Ti$_2$N$_2$S (space group Cmc2$_1$), +2% uniaxial strain along [001], other dimensions held by r2SCAN -> strain energy 2.235 meV/atom, uniaxial stress σ (positive in tension) 2.006 GPa
Sb$_2$O$_2$Se (space group Immm), at 0.5 GPa by r2SCAN -> unit-cell parameter a 3.828 angstrom, b-axis lattice constant 4.131 angstrom, cell length c 13.03 angstrom, crystallographic density D$_x$ 5.714 g/cm³, nearest-neighbor distance averaged over all atoms 2.370 angstrom, minimum distance from Se to its nearest neighbors 2.865 angstrom
L12 PdCu$_3$ by HSE06 -> calculated band-gap energy 0.00 eV; vs measured: PdCu3 (Fm-3m): band gap = 0 eV (a metal, no gap)
NbW$_6$ (space group C2/m) by LAK -> D(E) averaged from about 0.2 eV below to about 0.2 eV above E$_F$ 0.329 states/eV per atom